Computed values

Crystal & Case & Functional & Remark & Transition level below conduction band (+1/0) [eV] & Transition level below conduction band (0/-1) [eV] & Transition level above valence band (+1/0) [eV] & Transition level above valence band (0/-1) [eV] \\
\hline
O-site N dopant in a-InGaZnO4 & O site with d(O–Ga) = 1.86 Å, d(O–Zn) = 1.97 Å, d(O–In) = 2.21 Å in the defect-free cell & r²SCAN & a learned potential made the glass; not checked against measurements, and a related check on crystals missed; a single hole may be bound too weakly; one site in one model & 0.39 & 0.70 & 1.16 & 0.85 \\